Calculated properties

When Ga substituting for Al (next to 2 Al) in Y3CuAl3 [P-1] (1 in 12) is calculated with r²SCAN, the DOS near EF (about ±0.4 eV) is 0.721 states/eV per atom.
We ran r²SCAN on a neutral vacancy on the Nb sublattice (14-fold site) in Nb₃PdTi₄ [Pmmm, #47] (pure-element reservoirs, 32-atom supercell) and found that its formation energy is 2.2 eV.
When the (110) surface of RuPdGa2 [Fm-3m] (4.3 Å film) is calculated with LDA, the work function φ is 4.9 eV.
When HfN₂TiZr [Cm, #8] is calculated with r²SCAN, the ΔEf is -1.7 eV/atom.
We ran PBEsol on Fe6Ge2P [P-62m] (remark: without LO-TO splitting) and found that its maximum zone-center phonon frequency (no LO-TO splitting) is 456 cm-1.
We ran HSE06 on the (1 0 1) face of Ca₂SrZn₃ [P4/mmm, #123] (10.5 Å slab) and found that its DOS near EF (about ±0.2 eV) is 0.451 states/eV per atom.
We ran optPBE-vdW on a neutral vacancy on the Te sublattice (next to 1 Bi and 5 Sb) in BiSb₅Se₆Te₃ [P1, #1] (cell size N_atoms = 30) and found that its calculated largest energy gap near the Fermi level is 0.485 eV and its calculated electronic gap between occupied and empty levels is 0.485 eV.
We ran MACE-MPA-0 (machine-learned potential) on a neutral vacancy on the Te sublattice in 1T-HfTe₂ [P3̄m1, #164] (supercell of 27 atoms, under hafnium-rich conditions) (remark: doubtful: it includes the strain energy of another functional's geometry) and found that its formation energy is 0.9 eV.
When Mg₃Pb₄S₃Se₄ [R3m, #160] is calculated with r²SCAN, the ΔEf is -1.0 eV/atom.
When the (010) surface of MgCdZnS3 [Imm2] (7.9 Å film) is calculated with HSE06, the ionization potential is 6.7 eV.
We ran LDA on the neutral Br self-interstitial in Br₂Sn [P6₃/m, #176] (cell size N_atoms = 36) and found that its calculated largest energy gap near the Fermi level is 1.878 eV and its calculated electronic gap between occupied and empty levels is 0.000 eV. Experiment gives undoped Br2Sn (Pnma) a band gap of 3.4 eV.
When the (0 1 0) face of GeMn₂Rh₃ [Cmmm, #65] (19.2 Å slab) is calculated with PBEsol, the magnetization M is 1.5 μB per atom.